First-principles data

Within PBE0-D3(BJ)//ωB97X-D3(BJ), the gas-phase dissociation SiMeF → SiF + CH3 (remark: not checked against measurements) is found to have an energy required to break the bond at T = 0 K of 3.13 eV.
Within PBE0-D3(BJ)//ωB97X-D3(BJ), the gas-phase dissociation Nb(O)Me2 → Nb(O)Me + CH3 (remark: not checked against measurements) is found to have an energy required to break the bond at T = 0 K of 2.91 eV.
Within PBE0-D3(BJ)//ωB97X-D3(BJ), I atom loss from gaseous GeOI to form GeO (remark: not checked against measurements) is found to have an energy required to break the bond at T = 0 K of 0.58 eV.
Within PBE0-D3(BJ)//ωB97X-D3(BJ), Cl atom loss from gaseous WSCl to form WS (remark: not checked against measurements; a ground state's spin is unsure) is found to have an energy required to break the bond at T = 0 K of 4.93 eV.
the gas-phase dissociation YCl2(NHMe) → YCl(NHMe) + Cl was studied in r2SCAN-D4//ωB97X-D3(BJ) (remark: not checked against measurements), where its energy required to break the bond at T = 0 K equals 5.40 eV.
I atom loss from gaseous SiCl₂I to form SiCl₂ was studied in B2GP-PLYP-D3(BJ)//ωB97X-D3(BJ) (remark: not checked against measurements), where its energy required to break the bond at T = 0 K equals 1.45 eV.
the gas-phase dissociation Ta(O)H(OiPr)2 → TaH(OiPr)2 + O was studied in B2GP-PLYP-D3(BJ)//ωB97X-D3(BJ) (remark: not checked against measurements; a ground state's spin is unsure), where its energy required to break the bond at T = 0 K equals 8.61 eV.
Within PBE0-D3(BJ)//ωB97X-D3(BJ), the gas-phase dissociation TiCpF2 → TiF2 + Cp (remark: not checked against measurements) is found to have an energy required to break the bond at T = 0 K of 4.09 eV.
Within B2GP-PLYP-D3(BJ)//ωB97X-D3(BJ), the gas-phase dissociation nPrCHO → CH2CH2CHO + CH3 (parent molecule: butanal) (remark: not checked against measurements) is found to have an energy required to break the bond at T = 0 K of 3.67 eV.
the dissociation of gaseous B(SiH₃) into B and SiH₃ was studied in PBE0-D3(BJ)//ωB97X-D3(BJ) (remark: not checked against measurements; a structure keeps a stray imaginary mode), where its energy required to break the bond at T = 0 K equals 2.47 eV.
F atom loss from gaseous RhF(OH) to form Rh(OH) was studied in ωB97M-V//ωB97X-D3(BJ) (remark: not checked against measurements), where its energy required to break the bond at T = 0 K equals 4.31 eV.
Within ωB97M-V//ωB97X-D3(BJ), the gas-phase dissociation LaCp2 → LaCp + Cp (remark: not checked against measurements; a ground state's spin is unsure; spin-contaminated) is found to have an energy required to break the bond at T = 0 K of 4.25 eV.
Within PBE0-D3(BJ)//ωB97X-D3(BJ), Cl atom loss from gaseous HfHCl to form HfH (remark: not checked against measurements) is found to have an energy required to break the bond at T = 0 K of 5.25 eV.
Within PBE0-D3(BJ)//ωB97X-D3(BJ), cleavage of the TiCl₃–NCO bond in gas-phase TiCl₃(NCO) (remark: not checked against measurements) is found to have an energy required to break the bond at T = 0 K of 3.97 eV.
Within ωB97M-V//ωB97X-D3(BJ), the gas-phase dissociation CoCl2(NMe3) → CoCl2 + NMe3 (remark: not checked against measurements) is found to have an energy required to break the bond at T = 0 K of 1.30 eV.
H atom loss from gaseous InH₂(NH₂) to form InH(NH₂) was studied in B2GP-PLYP-D3(BJ)//ωB97X-D3(BJ) (remark: not checked against measurements), where its energy required to break the bond at T = 0 K equals 2.97 eV.